formula & system & functional & remark & result \\
\hline
bare m-ZrO$_2$($\bar{1}$11) surface & Si atom (bonded to 3 H and Si) of intact adsorbed Si2H6, at a coverage of 0.75/nm² & HSE06 ΔSCF on r2SCAN+rVV10 geometries & not checked against measurements; at best metastable, as a reacted form is lower & Si 2p3/2 CLS vs. the Si site with 3 H and one Si as bonded neighbors in gas-phase Si$_2$H$_6$ -1.85 eV \\
α-quartz SiO$_2$(10$\bar{1}$0) bearing 7.6 vicinal Si-OH per nm² & Si atom (in C5H16NSi, which has no bond to the surface; bonded to N and 3 C) of reacted SiMe3(NMe2) (turned into C5H16NSi (with H from the slab, with no bond to the surface)), at a coverage of 0.76/nm² & PBEsol ΔSCF on r2SCAN+rVV10 geometries & not checked against measurements; other products may be lower & Si 2p3/2 BE shift relative to gas-phase TMSDMA (Si bonded to N and 3 C) 1.35 eV \\
amorphous HfO$_2$ with 6.7 OH groups/nm² & Si atom (bonded to 3 Cl and Si, and to 2 O of the surface) of intact adsorbed Si2Cl6, at a coverage of 0.84/nm² & r2SCAN ΔSCF on r2SCAN+rVV10 geometries & not checked against measurements; one small patch, and a learned potential made the glass; at best metastable, as a reacted form is lower & Si 2p3/2 CLS vs. the Si site with 3 Cl and one Si as bonded neighbors in gas-phase Si$_2$Cl$_6$ -2.23 eV; initial-state contribution to the Si 2p3/2 core-level shift relative to Si bonded to 3 Cl and Si in gas-phase Si$_2$Cl$_6$ -1.12 eV; core-hole screening contribution to the Si 2p3/2 binding energy shift with respect to Si bound to 3 Cl and another Si in gaseous Si$_2$Cl$_6$ -1.11 eV \\
clean C54-TiSi$_2$(001) & Si atom (bonded to 2 Si and 2 Ti of the surface) of reacted SiCl2 (split into Si (on Si and Ti) and 2 × Cl (on Ti)), at a coverage of 0.64/nm² & RPBE ΔSCF on r2SCAN+rVV10 geometries & not checked against measurements; the thin slab distorts; the surface is metastable, as it has a lower form; other products may be lower & XPS chemical shift of Si 2p3/2 vs. Si bonded to 2 Cl in SiCl$_2$(g) (adsorbate-free surface work function added) -7.07 eV \\